Computed values

crystal  space group  system  theory  remark  result
RuTiZrSr3O9  P3m1, trigonal  La_Sr (site 2 of 3), x_La = 16.7%  HSEsol  -  net spin moment of the cell 3 μB; largest spin moment on one atom 0.935 μB
SrCa2F6  I4/mmm  neutral F vacancy (10-fold site), 36-atom cell  r²SCAN+D3(BJ)  -  net spin moment of the cell 1 μB; largest spin moment on one atom 0.027 μB
ordered WS1.75Te0.25  P3m1, trigonal  Cl_S (site 2 of 7), 1 out of 21  LDA  doubtful  net spin moment of the cell 0.334 μB; largest spin moment on one atom 0.053 μB
AlBiLaScO6  R3, rhombohedral  Zn_Al, 1 out of 4  LDA  -  net spin moment of the cell 0.953 μB; largest spin moment on one atom 0.062 μB
Cd5SSe2Te2  R3m, rhombohedral  In_Cd (next to 1 Se and 3 Te), x_In = 6.67%  PBE  doubtful  net spin moment of the cell 0.379 μB; largest spin moment on one atom 0.025 μB
rhombohedral barium metatitanate  -  neutral V_Ti, 35-atom simulation cell, -1.6% equibiaxial strain parallel to (0001)  PBE  -  net spin moment of the cell 4 μB; largest spin moment on one atom 0.369 μB
MgZnO2  P3m1  neutral Zn vacancy, 36-atom cell  LDA  -  net spin moment of the cell 2 μB; largest spin moment on one atom 0.332 μB
Mg2CdZnTe4  P3m1  Al substituting for Cd, 1 in 4  rev-vdW-DF2  doubtful  net spin moment of the cell 0.233 μB; largest spin moment on one atom 0.022 μB
Zn5MgO6  R3, rhombohedral  neutral V_Zn (site 2 of 3), 24-site supercell  PW91  -  net spin moment of the cell 1.958 μB; largest spin moment on one atom 0.395 μB
CoNiTi2O6  R3  neutral Co-on-Ti antisite (site 1 of 2), 40-atom cell  r²SCAN+rVV10  not the ground state  net spin moment of the cell 21 μB; largest spin moment on one atom 2.619 μB
cubic ZrO2  Fm-3m  neutral Zr vacancy, 24-atom cell  PBE  doubtful: the moment doesn't fit the electron count, so bands are partly filled on this k-mesh  net spin moment of the cell 3.723 μB; largest spin moment on one atom 0.316 μB
HgCs2S2  P2_1/c, monoclinic  Ag_Hg, 1 out of 6  r2SCAN  -  net spin moment of the cell 1 μB; largest spin moment on one atom 0.228 μB
InGa3TeSe3  P3m1  Bi substituting for Se (site 2 of 3), 8.33% Bi  r²SCAN+D3(BJ)  doubtful  net spin moment of the cell 0.452 μB; largest spin moment on one atom 0.042 μB
carbon (C)  -  B_C in a sheet, x_B = 3.12%  PBE  doubtful  net spin moment of the cell 0.500 μB; largest spin moment on one atom 0.016 μB
Ga6P5As  P3m1, trigonal  neutral Ga_P (site 3 of 5), 36-site supercell  LDA  doubtful: the moment doesn't fit the electron count, so bands are partly filled on this k-mesh  net spin moment of the cell 0.865 μB; largest spin moment on one atom 0.095 μB
Li6SbBi  R-3m, rhombohedral  Ge_Bi, -0.5% (0001) biaxial strain ({111} of the parent cubic lattice), 1 out of 4 replaced  PBEsol  doubtful  net spin moment of the cell 0.492 μB; largest spin moment on one atom 0.035 μB
ordered W0.5Mo0.5O3  Pm, monoclinic  neutral V_O (site 1 of 6), 32-site supercell  PBE  doubtful  net spin moment of the cell 0.205 μB; largest spin moment on one atom 0.116 μB
SiSSe  P3m1  Ga substituting for Si, 1 in 9  PBE+D3(BJ)  doubtful: the moment doesn't fit the electron count, so bands are partly filled on this k-mesh  net spin moment of the cell 0.769 μB; largest spin moment on one atom 0.087 μB
TiPI  P3m1, trigonal  Si_P, 1 out of 9  r2SCAN  doubtful  net spin moment of the cell 0.500 μB; largest spin moment on one atom 0.061 μB
AlBN2  P-4m2  Pb substituting for Al, 1 in 8  PBE  -  net spin moment of the cell 0.999 μB; largest spin moment on one atom 0.141 μB
B2Te5  I4/m, tetragonal  Ge_B, 1 out of 8  PBE  doubtful: the moment doesn't fit the electron count, so bands are partly filled on this k-mesh  net spin moment of the cell 0.632 μB; largest spin moment on one atom 0.052 μB
CuMnAl2  P4/mmm, tetragonal  Ni_Cu, 1 out of 8  PBEsol  -  net spin moment of the cell 16.38 μB; largest spin moment on one atom 2.125 μB
calcite-type ScBO3  R-3c  Zn substituting for B, 1 in 8  PBE  -  net spin moment of the cell 1 μB; largest spin moment on one atom 0.140 μB
Mo2W2Se7Te  Cm, monoclinic  Bi_Te, 1 out of 4  r²SCAN+D3(BJ)  -  net spin moment of the cell 1 μB; largest spin moment on one atom 0.169 μB
perovskite potassium trifluoronickelate  Pm-3m, cubic  neutral V_Ni, 40-site supercell  r2SCAN  -  net spin moment of the cell 0.000 μB; largest spin moment on one atom 1.689 μB
AlInPAs  P3m1, trigonal  Fe_Al, 1 out of 9  optB88-vdW  doubtful: the moment doesn't fit the electron count, so bands are partly filled on this k-mesh  net spin moment of the cell 4.448 μB; largest spin moment on one atom 3.225 μB
ordered Sc0.6In0.4N  C2/m, monoclinic  Pb_Sc (site 1 of 2), 1 out of 9  PBEsol  doubtful: the moment doesn't fit the electron count, so bands are partly filled on this k-mesh  net spin moment of the cell 0.504 μB; largest spin moment on one atom 0.101 μB
caesium tetrachloropalladate(II) (Cs2PdCl4)  P4/mmm, tetragonal  In_Pd, 1 out of 4  PBEsol  -  net spin moment of the cell 0.999 μB; largest spin moment on one atom 0.311 μB
ZnCdMgO3  Cm, monoclinic  Ni_Zn, 1 out of 6  PBEsol+U  -  net spin moment of the cell 2 μB; largest spin moment on one atom 1.712 μB
AuCa2As  Immm, orthorhombic  neutral V_As, 32-atom supercell, -3% in-plane biaxial strain, (110)-oriented in the ordered crystal's frame  PBE  doubtful  net spin moment of the cell 0.258 μB; largest spin moment on one atom 0.005 μB
V2Si3C5  P3m1  neutral C-on-Si antisite (site 3 of 3), 40-atom cell  r2SCAN  doubtful  net spin moment of the cell 1.941 μB
B6Sb5N  P31m, trigonal  Cd_B (site 3 of 3), 1 out of 18  PBE+D4  doubtful  net spin moment of the cell 0.000 μB; largest spin moment on one atom 0.000 μB